When Nb replacing Mo in WMoSe4 (space group P-6m2) (under the most favorable growth conditions for the defect) is calculated with r²SCAN+rVV10 with HSE06 band edges, the formation energy with Fermi level in mid gap is -0.33 eV.

When Li replacing Be in ZnBeSi2N4 (space group I-4) (under the most favorable growth conditions for the defect) is calculated with r²SCAN with HSE06 band edges (remark: further charges may be stable), the formation energy with Fermi level in mid gap is 0.87 eV.